Simulation summary

Al1 N6 Sc4 Y1 [Pmmm, orthorhombic] / PBEsol (remark: without LO-TO splitting) / maximum zone-center phonon frequency (no LO-TO splitting) 676 cm⁻¹
Ca1 Ga3 Pd2 [P6/mmm, hexagonal] / BLYP / enthalpy of formation -0.6 eV/atom
PoSe2 [C2/m] / r2SCAN+rVV10 / V/N 29 Å³ per atom
ordered In0.5Al1.5NAs [P3m1, trigonal], sheared by +2.4% between the [1-100] and [11-20] axes / PBEsol / frequency of the lowest Γ-point optical mode (negative values denote imaginary frequencies) 50.14 cm⁻¹
MgLa3O [Pm-3m] / HSE06 / enthalpy of formation -1.2 eV/atom
ZnGa2Se2 [R-3m] / PBEsol / electron band mass 0.23 m_e
Mg5 O6 Zn1 [P4/mmm, tetragonal], +2% (001) biaxial strain / HSE06 / calculated bandgap 4.7 eV
Ge1 Hf1 O8 Pb2 [Cmm2, orthorhombic] / PBEsol / modulus of rigidity (Hill average) 76.31 GPa / Young's modulus (Voigt–Reuss–Hill average) 200.2 GPa / Hill-averaged Poisson ratio 0.312 / longitudinal acoustic velocity (polycrystalline average) 5.616 km s⁻¹ / polycrystalline shear wave velocity 2.937 km s⁻¹
La2Co4ZnGe3 [P-4m2] / PBEsol / incompressibility 131 GPa
Nb1 S1 Se3 W1 [P3m1, trigonal] / HSE06+D3(BJ) / N(E) within ~0.2 eV of EF 0.336 states/eV per atom
Ag1 Li1 P2 [C2/m, monoclinic] / PET-MAD-S 1.6 (machine-learned potential) / V/N 19 Å³ per atom
As2 Ga3 P1 [P3m1, trigonal], +1.5% [0001] uniaxial strain, lateral dimensions fixed / RS-DDH / calculated bandgap 1.2 eV
Mg2NbPd3 [P4/mmm] / PBEsol / V/N 16 Å³ per atom
BaNi2Cu3 [P6/mmm] / LDA / V/N 15 Å³ per atom
Fe1 Nb1 V1 [Imma, orthorhombic], lattice fixed to that of NbMnFe / PBEsol (remark: without LO-TO splitting) / maximum zone-center phonon frequency (no LO-TO splitting) 428 cm⁻¹
As4 In2 Mg1 Sn1 [I-42m, tetragonal], +0.5% (001) biaxial strain / PBEsol / V/N 28 Å³ per atom
AlPSiS [P3m1] / LDA / elastic stiffness constant C13 11.86 GPa / elastic stiffness constant C33 25.77 GPa / elastic stiffness constant C44 6.44 GPa / Hill-averaged Poisson ratio 0.251
GeSi5C2 [Pmm2] / PBEsol / enthalpy of formation 0.2 eV/atom
Hg1 Sb2 [I4122, tetragonal] / r2SCAN / N(E) within ~0.2 eV of EF 0.223 states/eV per atom
2H-TaS2 / LDA (VWN) / calculated bandgap 0.0 eV
Cd3 Se2 Te1 [P3m1, trigonal], +3% (0001) biaxial strain / PBE0 / calculated bandgap 1.7 eV
CsRbSrS2O8 [R3m] / SevenNet-l3i5 (machine-learned potential) (remark: without LO-TO splitting) / maximum zone-center phonon frequency (no LO-TO splitting) 1102 cm⁻¹
RbLi2YCl6 [R-3], +5.4% shear strain between [0001] and [1-100] / TPSSh / calculated bandgap 6.3 eV
ordered MoSi0.5Ge0.5 [P2/m, monoclinic] / PET-OMAD-S (machine-learned potential) / V/N 15 Å³ per atom
HfIr3 [Pm-3m] / RPA@r2SCAN / enthalpy of formation -0.8 eV/atom
ordered SnS0.125Se0.375Te0.5 [R-3m, rhombohedral], lattice fixed to that of Pb8SSe3Te4 / GAM / calculated minimum direct energy gap 0.294 eV
I6 Mg1 Pb2 [P-31m, trigonal] / rVV10 / enthalpy of formation -1.1 eV/atom
Pd3Si [Pm-3m] / HSE06 / N(E) within ~0.2 eV of EF 0.230 states/eV per atom / ⟨vF⟩ 2.941 10⁵ m/s / modulus of rigidity (Hill average) 69.95 GPa / Young's modulus (Voigt–Reuss–Hill average) 187.3 GPa / elastic stiffness constant C11 264.2 GPa / elastic stiffness constant C12 159.2 GPa
In2 Ir1 Mg4 Pd1 [P-6m2, hexagonal] / PBEsol / frequency of the lowest Γ-point optical mode (negative values denote imaginary frequencies) 59.09 cm⁻¹
Al1 Cs2 H5 [P4/mmm, tetragonal] / PBEsol / static εr 9
MgZrIrAl [F-43m] / PET-OMat-S (machine-learned potential) / V/N 17 Å³ per atom
ordered ZnSe0.75Te0.25 [Cm, monoclinic] / r2SCAN / frequency of the lowest Γ-point optical mode (negative values denote imaginary frequencies) 48.74 cm⁻¹